Simulation summary

| Formula | Space group | Functional | HSE06 mean altermagnetic band splitting [eV] |
|---|---|---|---|
| MnFeO(PO4) | C2/c | a test of r2SCAN+U's magnetic order (no splitting calculated) | 0.000 |